Calculated properties

Compound & Symmetry & System & Functional & Remark & Substitutional energy [eV] \\
\hline
W3ZrS8 & P-6m2 & Cl substituting for S (site 1 of 4), 1 in 24 & optB88-vdW & doubtful: it includes the strain energy of another functional's geometry & 1.3 \\
Cu2InGaSe4 & I-4 & Cd substituting for Ga, 1 in 4 & PBE+D3(BJ) & doubtful: it includes the strain energy of another functional's geometry & 0.5 \\
WSe2 & - & Bi substituting for W in a sheet, 1 in 12 & DFT (PBEsol) & doubtful: it includes the strain energy of another functional's geometry & 4.6 \\
SnSi₂CGe₂ & P3m1, no. 156 & Bi_{Sn}, 1 in 4 & PET-OMat-S (machine-learned potential) & - & 1.3 \\
In₂GaAlN₄ & I-4, no. 82 & Zn_{Ga}, 1 in 4 & DFT (PBEsol) & doubtful: it includes the strain energy of another functional's geometry & 2.5 \\
Ge₂Sc₂SeTe₄ & Cm, no. 8 & Zn_{Sc} (next to 2 Se and 4 Te), 1 in 8 & MACE-MPA-0 (machine-learned potential) & - & 2.4 \\
Mg₂SnGeO₆ & R3, no. 146 & Si_{Ge}, 1 in 4 & DFT (PBE) & doubtful: it includes the strain energy of another functional's geometry & -2.8 \\
xenotime YPO₄ & I4₁/amd, no. 141 & N_{O}, 1 in 24 & DFT (PBEsol) & - & 5.3 \\
HfSTe & P3m1 & As substituting for S, 1 in 9 & PET-OMat-S (machine-learned potential) & doubtful: it includes the strain energy of another functional's geometry & 1.8 \\
HfZrTiN₃ & P3m1, no. 156 & W_{Zr}, 1 in 4 & DFT (PBE) & doubtful: it includes the strain energy of another functional's geometry & 3.7 \\
Ge₃Si₃N₈ & R-3m, no. 166 & S_{N} (next to 3 Ge and 1 Si), 1 in 16 & MACE-MPA-0 (machine-learned potential) & - & 4.0 \\
Sr2ZnN2 & I4/mmm & Bi substituting for Sr, 1 in 10 & DFT (r2SCAN) & - & 3.4 \\
GeSi₅C₅Sn & R3, no. 146 & In_{Si} (site 2 of 3), 1 in 10 & DFT (PBE) & - & 3.3 \\
Hf₂ZrSe₆ & P-3m1, no. 164 & I_{Se} (site 2 of 3), 1 in 24 & PET-OMat-S (machine-learned potential) & doubtful: it includes the strain energy of another functional's geometry & 0.3 \\
PbGeO4 & Cmmm & Sb substituting for Pb, 1 in 4 & DFT (PBE) & doubtful & -2.2 \\
LaCu2Si2 & I4/mmm & As substituting for Si, 1 in 10 & DFT (r2SCAN) & doubtful: it includes the strain energy of another functional's geometry & -0.5 \\